First-principles data

Formula & Space group & measured & Theory & Result \\
\hline
Au & Fm-3m & density = 19.32 g/cm³ (cast), cohesive energy = 3.8 eV per atom (heat of sublimation) & DFT (r2SCAN) & ρ 18.65 g cm⁻³; atomization energy per atom 3.42 eV/atom; Fermi-level density of states 0.268 per eV per atom \\
Ni₄Ta₂O₉ & Pbcn & - & DFT (r2SCAN) & ρ 7.79 g cm⁻³; formation energy with respect to competing phases 14 meV atom⁻¹; atomization energy per atom 6.08 eV/atom \\
Ba2IrN2 & I4/mmm & - & DFT (r2SCAN) & ρ 7.28 g cm⁻³; formation energy with respect to competing phases 33 meV atom⁻¹; atomization energy per atom 4.80 eV/atom; Fermi-level density of states 0.59 per eV per atom \\
AgMg₂InTe₄ & I4̄2m & - & DFT (r2SCAN) & ρ 4.78 g cm⁻³; formation energy with respect to competing phases 8 meV atom⁻¹; atomization energy per atom 2.93 eV/atom \\
V2Mn3Ga & P-3m1 & - & DFT (r2SCAN) & ρ 6.89 g cm⁻³; formation energy with respect to competing phases -13 meV atom⁻¹; atomization energy per atom 3.94 eV/atom; Fermi-level density of states 0.50 per eV per atom \\
neodymium orthoferrite (NdFeO₃) & - & density = 7.007 g/cm³ (perovskite, from unit-cell volume) & r2SCAN+U & ρ 6.90 g cm⁻³; formation energy with respect to competing phases -37 meV atom⁻¹ \\
CaMoF₆ & R3̄ & - & r2SCAN+U & ρ 3.18 g cm⁻³; formation energy with respect to competing phases -29 meV atom⁻¹ \\
β-UO₂(OH)₂ & - & density = 5.73 g/cm³ (β) & r2SCAN+rVV10 & ρ 5.91 g cm⁻³; formation energy with respect to competing phases 13 meV atom⁻¹; atomization energy per atom 5.46 eV/atom \\
(SOF₃)(PF₆) & Pnma & - & r2SCAN+rVV10 & ρ 2.81 g cm⁻³; formation energy with respect to competing phases 60 meV atom⁻¹; atomization energy per atom 3.73 eV/atom \\
Mn₂₄Al₅ & I4̄3m & - & DFT (r2SCAN) & ρ 6.15 g cm⁻³; formation energy with respect to competing phases 74 meV atom⁻¹; atomization energy per atom 3.35 eV/atom; Fermi-level density of states 0.56 per eV per atom \\
V₅Ge₂B & I4/mcm & - & DFT (r2SCAN) & ρ 6.88 g cm⁻³; formation energy with respect to competing phases 49 meV atom⁻¹; atomization energy per atom 5.16 eV/atom; Fermi-level density of states 0.54 per eV per atom \\
Ca₃BiO₆ & R3̄ & - & DFT (r2SCAN) & ρ 4.66 g cm⁻³; formation energy with respect to competing phases 86 meV atom⁻¹; atomization energy per atom 4.81 eV/atom; Fermi-level density of states 0.67 per eV per atom \\
Nb₅Se₄ & I4/m & - & DFT (r2SCAN) & ρ 7.60 g cm⁻³; formation energy with respect to competing phases 12 meV atom⁻¹; atomization energy per atom 5.50 eV/atom; Fermi-level density of states 0.53 per eV per atom \\
Sc12Co6Al & Im-3 & - & DFT (r2SCAN) & ρ 4.25 g cm⁻³; formation energy with respect to competing phases 55 meV atom⁻¹; atomization energy per atom 4.42 eV/atom; Fermi-level density of states 0.68 per eV per atom \\
DyCuAl & P6̄2m & - & DFT (r2SCAN) & ρ 7.45 g cm⁻³; formation energy with respect to competing phases -50 meV atom⁻¹; Fermi-level density of states 0.60 per eV per atom \\
LiInSi₂O₆ pyroxene & - & - & r2SCAN+rVV10 & ρ 4.08 g cm⁻³; formation energy with respect to competing phases -2 meV atom⁻¹; atomization energy per atom 5.80 eV/atom \\